First-principles data

LAK on r2SCAN geometries gives an O atom (bonded to 3 Ga at 1.80 to 1.99 Å) in a-InGaZnO4 model prepared by cooling at 270 K/ps (defect-free quenched configuration #4) (remark: such values missed their lab check; a learned potential made the glass) a NQCC C_Q for ¹⁷O of 4.19 MHz.